First-principles data

Au4Cu2Zn3, (001) film, about 12 Å thick (on the ordered crystal's own axes) by hybrid DFT (HSE06) → density of states within about 0.2 eV of the Fermi level 0.222 states/eV per atom
tetragonal In₂AgCa₃ (P4/mmm, no. 123), (110)-oriented surface, 10.5 Å film by DFT (r2SCAN) (remark: doubtful) → density of states within about 0.2 eV of the Fermi level 0.443 states/eV per atom
rhombohedral NiPd₃Sb₈ (R3̄, no. 148), (0001)-oriented surface, 7.4 Å film by DFT (r2SCAN) → density of states within about 0.2 eV of the Fermi level 0.682 states/eV per atom
hexagonal AlNiGd (P6̄2m, no. 189), (101̄0)-oriented surface, 17.7 Å film by hybrid DFT (HSE06) → density of states within about 0.2 eV of the Fermi level 0.516 states/eV per atom, spin polarisation near the Fermi level 19.13 %, largest spin moment on one atom 7.279 μB
monoclinic Ni₄Co₂La₃ (C2/m, no. 12), (010)-oriented surface, 5.9 Å film by r²SCAN+rVV10 → density of states within about 0.2 eV of the Fermi level 0.526 states/eV per atom, spin polarisation near the Fermi level -30.05 %, largest spin moment on one atom 1.769 μB
monoclinic VTaSnS₆ (Cm, no. 8) by r²SCAN+D3(BJ) (remark: doubtful: the average over energy may be far from the value at the Fermi level itself, and can even change the other way) → density of states within about 0.2 eV of the Fermi level 0.149 states/eV per atom
Tl₃Sr, (111)-cut slab, about 8 Å thick, with Ba for the outermost Sr by hybrid DFT (HSE06) (remark: doubtful: the k-mesh, or the interpolation on it, may be too coarse) → density of states within about 0.2 eV of the Fermi level 0.545 states/eV per atom
orthorhombic Al₅Rh₆Ti (Cmmm, no. 65), (010)-oriented surface, 12.6 Å film by hybrid DFT (HSE06) → density of states within about 0.2 eV of the Fermi level 0.292 states/eV per atom
monoclinic Al₂La₈Ge (C2/m, no. 12), (001)-oriented surface, 20.1 Å film by r²SCAN+SOC → density of states within about 0.2 eV of the Fermi level 0.910 states/eV per atom
Au2In2Bi (Cmc21) by DFT-PBEsol → density of states within about 0.2 eV of the Fermi level 0.351 states/eV per atom, shear modulus (Hill average) 14.42 GPa, Young's modulus (Hill average) 40.44 GPa, Poisson's ratio (Hill average) 0.402, longitudinal speed of sound in a polycrystal 2.710 km/s, transverse speed of sound in a polycrystal 1.097 km/s
hexagonal Ga₃RhIr₂Mg₃ (P6̄2m, no. 189), (101̄0)-oriented surface, 18.8 Å film by DFT (LDA) → density of states within about 0.2 eV of the Fermi level 0.396 states/eV per atom
hexagonal Ga₂IrBa (P6₃/mmc, no. 194), (101̄0)-oriented surface, 7.4 Å film by DFT (r2SCAN) → density of states within about 0.2 eV of the Fermi level 0.918 states/eV per atom